Calculated properties

Crystal & Symmetry & Theory & Magnetic moment per atom [Bohr magnetons per atom] \\
\hline
Si2Se3Cl2 & Amm2 & rev-vdW-DF2 & 0.00 \\